First-principles data

crystal  case  functional  remark  result
anatase polymorph of TiO2 with 1 Bi and 1 Ta incorporated substitutionally at Ti sites for every 8 formula units  most stable configuration found, cell and ions fully relaxed, P1 symmetry, ideal anatase axes (a ≤ b), single-domain response at fixed strain, T = 0 K  DFT-LDA  the same calculation in r2SCAN+rVV10 missed its lab check; the cell is polar, so this may be a frozen ferroelectric's response  permittivity between fields of ±1 MV/cm (along a) 44.9; polarization induced by 1 MV/cm (along a, in the stiffer sense) 3.82 μC/cm²; energy density stored at 1 MV/cm (along a, in the stiffer sense) 1.89 J/cm³; polarization induced by 1 MV/cm (along a, in the softer sense) 3.95 μC/cm²; energy density stored at 1 MV/cm (along a, in the softer sense) 1.98 J/cm³
TiO2 (rutile phase, 8-f.u. supercell, 3 Ti replaced with Si)  one quasi-random cell, stress-free, space group C2/m, the ideal rutile cell's axes a ≤ b, single domain at 0 K and fixed strain  DFT-LDA  the same calculation in r2SCAN+rVV10 missed its lab check; functionals give different space groups; undoped rutile TiO2 comes out much too soft  permittivity between fields of ±1 MV/cm (along b) 47.5; polarization induced by 1 MV/cm (along b) 4.12 μC/cm²; energy density stored at 1 MV/cm (along b) 2.05 J/cm³
TiO2 (rutile phase, 8-f.u. supercell, 2 Ti replaced with Sn)  one quasi-random cell, stress-free, space group P1, the ideal rutile cell's axes a ≤ b, single domain at 0 K and fixed strain  DFT-LDA  the same calculation in r2SCAN+rVV10 missed its lab check; functionals disagree on how polar it is; seems to include a switch that may be irreversible; the cell is polar, so this may be a frozen ferroelectric's response; undoped rutile TiO2 comes out much too soft  permittivity between fields of ±1 MV/cm (along b) 195; polarization induced by 1 MV/cm (along b, in the stiffer sense) 10.41 μC/cm²; energy density stored at 1 MV/cm (along b, in the stiffer sense) 4.42 J/cm³; polarization induced by 1 MV/cm (along b, in the softer sense) 23.94 μC/cm²; energy density stored at 1 MV/cm (along b, in the softer sense) 4.52 J/cm³
TiO2 (rutile phase, 8-f.u. supercell, 1 Ti replaced with Hf)  (110) film biaxially strained by 0%, C2/m structure, indexed on the parent rutile cell with a ≤ b, single domain, clamped at constant strain, 0 K  r2SCAN+rVV10 with PBEsol's Born charges and ε∞  this method missed its lab check; for one orientation of the dopants; undoped rutile TiO2 comes out much too soft  permittivity between fields of ±1 MV/cm (normal to the film) 140; polarization induced by 1 MV/cm (normal to the film) 12.35 μC/cm²; energy density stored at 1 MV/cm (normal to the film) 5.45 J/cm³